First-principles data

[transition-state theory on r2SCAN+rVV10] Si(100)-(2×1), with one F on each dimer atom, etch step (*O)(*Si)(*SiF)SiF + HF(g) → (*Si)(*SiF)SiF2···*OH (HF adding across the Si-O back bond; O inserted in one of its back bonds), 1.18 nm² cell (remark: this method missed its lab check on barriers): log10(r/s⁻¹) for barrier crossing per vacant site from the gas at 1 Torr and 25 °C = -8.5, log10(r/s⁻¹) for barrier crossing per vacant site from the gas at 1 Torr and 250 °C = -3.8, log10(r/s⁻¹) for barrier crossing per vacant site from the gas at 1 Torr and 600 °C = -1.1, base-10 logarithm of the first-order rate constant in s⁻¹ for reaction of the adsorbed reactant at 25 °C = -6.1, base-10 logarithm of the first-order rate constant in s⁻¹ for reaction of the adsorbed reactant at 250 °C = 1.6, base-10 logarithm of the first-order rate constant in s⁻¹ for reaction of the adsorbed reactant at 600 °C = 5.6
[r2SCAN+rVV10] amorphous SiO2 with one OH group to six Si (modelled as Si36O75H6), reaction Si-O + H2 → Si-H + H-O of one molecule with one Si-O bond, at one 1.61 Å bond picked as typical, with the attacked Si bonded to 4 O, and the leaving O to 2 Si at an angle of 157° to the bond (remark: the glass is a bond-switching model): zero-point correction ΔE_ZPE for the intact molecule adjacent to the bond before reaction (vs. isolated molecule and pristine glass) = 0.11 eV, zero-point energy correction to the transition-state energy relative to the free gas and the empty glass = 0.13 eV, reaction-energy zero-point correction ΔZPE (free gas and pristine glass as reference) = 0.24 eV
[PBE0-D3(BJ)//ωB97X-D3(BJ)] gas-phase dissociation As(iPr)Cl2 → As(iPr)Cl + Cl (remark: not checked against measurements): BDE(0 K) = 3.34 eV
[ωB97M-V//ωB97X-D3(BJ)] electron-attachment-induced fragmentation of vapor-phase TiHF₂ into TiF₂⁻ and neutral H (remark: not checked against measurements): 0 K thermochemical limit for the reaction = 1.72 eV
[PBEsol + Boltzmann transport with a constant mean free path] CaNi2Si [P63/mmc], r2SCAN structure (remark: the same calculation in r2SCAN missed its lab check; so anisotropic that a polycrystal's value can lie far from the mean): Hall carrier density at 295 K from the absolute value of the average Hall coefficient = 19.3 ×10²² cm⁻³, ratio of Hall mobility to mean free path (in nm) at 295 K = 0.331 cm²/(V s)
[transition-state theory on rev-vdW-DF2//r2SCAN+rVV10 (no better than guessing on published processes)] bare Mo(110) against amorphous Si₃N₄ having 4.3 NH₂ and 4.3 NH sites per nm², initial uptake of MoCl5 after the inhibitor aniline (100 Pa; a full layer wherever it stays), precursor at 10 Pa (remark: this method missed its lab check on sticking probabilities; first steps on ideal surfaces, not a film's selectivity; one patch of a glass that a learned potential made; the limits are for a further step that takes 1 s or no time; the slab has a lower form; this approach missed its lab check on selectivity; uptake on Si3N4 may be too high): lower estimate of log10 of the relative uptake rate, Mo(110) vs. Si₃N₄, at T = 250 °C = -2.9, lower estimate of log10 of the relative uptake rate, Mo(110) vs. Si₃N₄, at T = 550 °C = -3.2, upper limit of log10(R_Mo(110)/R_Si₃N₄) for uptake at 250 °C = 0.0, upper limit of log10(R_Mo(110)/R_Si₃N₄) for uptake at 550 °C = -2.2
[r2SCAN-D4/SMD//B3LYP-D4] splitting of the Ge-Ge bond by HF under aqueous conditions in the Ge(GeH₃)₂F-GeH₃ cluster representing germanium, 3 further explicit waters, etchant at 1 mol/L, direct path with no adduct (remark: this method missed its lab check): Gibbs free energy of the reactant complex relative to the separated reactants at 25 °C = 20.9 kJ mol⁻¹, transition-state free energy relative to infinitely separated reactants at 25 °C (Ge–F bond forms as Ge–Ge bond breaks, with 4 H transfers) = 140.1 kJ mol⁻¹, Gibbs free energy change from the separated reactants to the product complex at 25 °C = 20.2 kJ mol⁻¹
[optB88-vdW//rev-vdW-DF2] layer of N adatoms on the Al-terminated (110) surface of Al₃Ti, 1.4 nm² cell (remark: not checked against measurements; the surface itself rearranges; lies above a mixture of thinner and denser layers in rev-vdW-DF2; may be far too high, as forms that rebuild the surface were set aside): ΔEf per adsorbate at 10.7 nm^-2 vs. N₂(g), mean = -1.73 eV, ΔEf per adsorbate at 13.6 nm^-2 vs. N₂(g), mean = -1.68 eV
[transition-state theory on r2SCAN+rVV10] bare Ru(0001), reaction Hf(OtBu)4 → Hf(OtBu)3* + OtBu* (Hf(OtBu)4 = tetrakis(tert-butoxo)hafnium) at a full inhibitor layer of 3-hexyne (bound by hexyne → C6H9* + ½ H2; 3.2 per nm²), less one molecule per cell,, 1.57 nm² cell, gas at 10 Pa (remark: not checked against measurements; from a constrained structure, not a true saddle; the inhibitors move aside, over an unknown barrier; with estimated vibrations): log10 A (s⁻¹), reaction from the adsorbed state, 250 °C = 11.8, log10(k/s⁻¹) from the adsorbed state at 250 °C = -17.3
[LDA on r2SCAN+rVV10 geometries] a free-standing (100) film of 6 cation layers cut from monoclinic (P21/c) ZrO2, with 2 H2O taken up on each face per 28 Å² cell (remark: the same calculation in r2SCAN+rVV10 missed its lab check): surface energy σ (mean of both faces, relative to the crystal and free H2O at 0 K) = -0.54 J m-2, reaction energy per H₂O taken up by the bare film (negative if exothermic) = -2.040 eV
[r2SCAN] stack of monoclinic HfO2(010) between Mo(110) electrodes with 5.6 more O per nm², interface 1 (remark: one small model of the interface): Mo–Hf bond density at the electrode/oxide interface = 0.9 per nm², mean length of Mo-Hf bonds joining the electrode to the oxide = 3.52 Å, Mo–O bond density at the electrode/oxide interface = 27.1 per nm², mean length of Mo-O bonds joining the electrode to the oxide = 2.18 Å
[r2SCAN with semicore states] non-crystalline In–Ga–Zn oxide with [In]:[Ga]:[Zn] = 5:1:3, O atom (bonded to 2 In and 1 Ga at 1.84 to 2.29 Å), defect-free, quenched sample 1 (remark: such values missed their lab check; a learned potential made the glass): electric quadrupole coupling constant C_Q of the O-17 nucleus = -3.11 MHz
[r2SCAN + a Boltzmann size-effect model] Ni₃Mg₂P [#166], (10-10) top surface, current along [-12-10], single crystal with fully diffuse surfaces (remark: not checked against measurements; its bulk resistivity comes from a calculation that missed its lab check): resistivity at 295 K for a film thickness of 5 nm = 42.0 μΩ cm, resistivity at 295 K for a film thickness of 10 nm = 33.5 μΩ cm, resistivity at 295 K for a film thickness of 20 nm = 29.2 μΩ cm
[B3LYP-D4/C-PCM with 12 explicit outer waters] aqueous [Mn(NH3)(OH)(H2O)4]⁺, octahedral, sextet: average Mn–NH3 bond length = 2.252 Å, d_avg(Mn–OH) = 2.115 Å, average manganese–water bond length = 2.284 Å, H-bond count with outer waters (solute as donor) = 8, number of solute–outer water hydrogen bonds with the solute as acceptor = 5
[harmonic transition-state theory on r2SCAN+rVV10//rev-vdW-DF2] reaction Al(C2H5)2(acac)* → Al(C2H5)2* + acac* on Al-terminated RuAl(100), acac: acetylacetonate (remark: the same calculation in rev-vdW-DF2 missed its lab check on barriers; only an estimate, as no saddle converged): log10(kf/s⁻¹) at 200 °C = -10.1, log10(kf/s⁻¹) at 300 °C = -5.8, log10(kf/s⁻¹) at 400 °C = -2.8, log10 kb (s⁻¹ per site, unit coverages) at 300 °C = 8.4, reactive sticking coefficient at 300 °C (log10) = -2.8
[RPBE-D3//r2SCAN+rVV10] adsorbed CO on an unsupported WSe₂ monolayer, coverage 0.66 per nm², intact (remark: not checked against measurements): adsorption energy, negative when adsorption is favourable = -0.14 eV
[optB88-vdW//rev-vdW-DF2] reaction MoI4(g) → Mo(s) + 4 I(g) (remark: this method missed its lab check, putting depositions too far uphill): reaction energy (electronic) = 5.58 eV, reaction free energy at 200 °C with each gas at 1 bar = 4.23 eV, reaction free energy at 300 °C with each gas at 1 bar = 3.94 eV, reaction free energy at 400 °C with each gas at 1 bar = 3.66 eV
[r2SCAN-D4//ωB97X-D3(BJ)] gas-phase dissociative ionization e⁻ + TaCl2(NMe2) → TaCl(NMe2)⁺ + Cl + 2 e⁻ (remark: not checked against measurements; a ground state's spin is unsure): 0 K thermochemical limit for the reaction = 11.42 eV
[LAK on r2SCAN geometries] non-crystalline In–Ga–Zn oxide with [In]:[Ga]:[Zn] = 1:2:1, H atom (of a hydroxyl; nearest O at 1.003 and 1.57 Å; its O has Ga at 1.85 Å (which has 4 O), In at 2.11 Å (6 O)) at interstitial H (charge +1; as a hydroxyl; nearest metals Ga at 2.5 Å, Ga at 2.5 Å, In at 2.6 Å, Ga at 2.9 Å and Ga at 3.3 Å) (remark: such values missed their lab check, which had only other elements; a learned potential made the glass): ²H QCC (C_Q) = 0.180 MHz, EFG tensor asymmetry = 0.07
[CCSD(T)//ωB97X-D3(BJ)] the gas-phase dissociative ionization e⁻ + BF3(NCMe) → BF2(NCMe) + F⁺ + 2 e⁻, NCMe: acetonitrile (remark: not checked against measurements): 0 K thermochemical limit for the reaction = 23.34 eV
[rev-vdW-DF2] SiH₂Cl adsorbed on the Si-terminated (112) surface of tetragonal WSi₂: nearest-neighbor distance from adsorbate Si to surface Si = 2.35 Å, longest Si–H bond in the adsorbed species = 1.50 Å, internal Si-Cl bond length of the adsorbate = 2.09 Å
[DD-r2SCAN] beta-Si₃N₄, Au interstitial defect, net spin 1 μB at charge 0 and 0 μB at charge -1 (remark: such values missed their lab check): PL band width W(0 K) for electron capture by the 0 state = 0.61 eV, free-to-bound emission linewidth at 0 K (hole capture in charge state -1) = 0.60 eV
[PBEsol ΔSCF on HSE06 geometries] SiO₂ on the Si₃N₄ substrate in model 2, O atom (bonded to 2 Si at 1.67 to 1.68 Å with an angle of 114°; 2.5 Å from the defect's centre; 2.0 Å into the amorphous Si3N4 from the interface) at a Si dangling bond (backed by three N) (charge -1; 2.5 Å into the amorphous Si3N4 from the interface) in a stack (remark: atoms' shifts narrowly missed their lab check; one small model of the interface; includes this model's interface dipole): O 1s CLS vs. mean BE inside defect-free a-SiO₂ = -1.92 eV, ΔE_init(O 1s) relative to the mean binding energy inside defect-free a-SiO₂ = -1.05 eV, core-hole relaxation contribution to the O 1s chemical shift vs. the defect-free a-SiO₂ interior average = -0.87 eV
[ωB97M-V/SMD//B3LYP-D4 with no outer waters] conversion of aqueous [Ga(CH₃N₅)(OH)(H₂O)₄]²⁺ to [Ga(CH₃N₅)₂(OH)₂(H₂O)₂]⁺ by uptake of CH₂N₅⁻ and loss of H₂O, ligand, in any protonation state: 5-aminotetrazolate (remark: this method missed its lab check; the method's mean absolute error on like measurements is 8.1 log units): log stability constant (log₁₀ K) at 25 °C = 8.9, standard reaction Gibbs energy at 25 °C = -51.1 kJ mol⁻¹
[optB88-vdW//r2SCAN+rVV10] clean TiN (100) facet, reaction Mo(MeCp)(CO)2(NO) → O* + C8H7MoNO2* (Mo(MeCp)(CO)2(NO) = dicarbonyl(methylcyclopentadienyl)(nitrosyl)molybdenum) at a full inhibitor layer of butanethiol (bound by BuSH → C4H9S* + ½ H2; 5.6 per nm²), less one molecule per cell,, 1.78 nm² cell (remark: not checked against measurements; the reference layer relaxed to a lower form): reaction energy from the separated reactants to the adsorbed products = -0.03 eV
[PBEsol ΔSCF on HSE06 geometries] amorphous InGaZn₄O₇ capped with amorphous Al₂O₃, Al atom (bonded to 4 O at 1.70 to 1.80 Å; 1.8 Å from the defect's centre; 3.3 Å into the amorphous Al2O3 from the interface) at an O vacancy (charge +2; 5.1 Å into the amorphous Al2O3 from the interface) in a stack (remark: atoms' shifts narrowly missed their lab check; one small model of the interface; includes a wider rearrangement of the stack; the frozen core made Al's shifts 12% off in test molecules): Al 2p binding energy shift with respect to the same atom without the defect = 1.07 eV, ΔEB^initial(Al 2p) vs. the same atom without the defect = 0.98 eV, Al 2p ΔBE, final-state part (with defect minus without, same atom) = 0.09 eV
[HSE06 ΔSCF on r2SCAN+rVV10 geometries] α-cristobalite SiO₂(101) with OSiMe3 and OH coverages of 2.4 and 2.4 nm⁻², C atom (in C5H8O2; bonded to 2 C and O) of reacted acetylacetone (enol) (turned into C6H11O2 (with CH3 from the slab, on Si)), coverage 0.61 per nm² (remark: its lab check passed, but had no case like this; one of several forms of this termination; other products may be lower): C 1s BE (vs. E_vac of the adsorbate-free surface, one-point calibration to experiment) = 290.78 eV
[HSE06 ΔSCF] Si2N2O on Si(001), N atom (bonded to 1 H at 1.01 Å and 2 Si at 1.73 to 1.74 Å; 0.9 Å into the amorphous Si2N2O from the interface) in a stack (remark: atoms' shifts narrowly missed their lab check; one small model of the interface): N 1s BE shift (reference: mean peak position inside the amorphous Si₂N₂O film) = -0.34 eV
[r2SCAN] Al-site Mn at the [001] symmetric tilt Σ5 (210) boundary in the L1₂ intermetallic Al₃Sc, one solute atom per 1.12 nm² (remark: not checked against measurements): free-surface minus interface segregation energy per solute atom (Rice-Wang, negative = embrittling), with the solute at its as-cleaved surface site = 1.01 eV, areal change in separation energy caused by the solute, with no solute rearrangement to other sites on the fracture surface = 0.14 J m-2, energy to transfer the solute from a substitutional site in bulk Al₃Sc to the free-surface site where cleavage leaves it = 0.43 eV
[r2SCAN] non-crystalline In–Ga–Zn oxide with [In]:[Ga]:[Zn] = 10:1:1, 6 Ga atoms, defect-free, quenched sample 4 (remark: not checked against measurements; a learned potential made the glass): site-to-site standard deviation of the initial-state gallium 1s core-level shift = 0.17 eV, lowest initial-state Ga 1s BE shift relative to the site average = -0.19 eV, largest positive deviation of the initial-state Ga 1s core-electron binding energy (CEBE) from its mean over the atoms = 0.31 eV
[ωB97X-D3(BJ)] gaseous P(SH)⁻, doublet, anion of: (sulfanyl)phosphorus: d(P–S) = 2.099 Å
[optB88-vdW//rev-vdW-DF2] Al₂₂Mo₅ [#43]: heat of formation = -0.25 eV/atom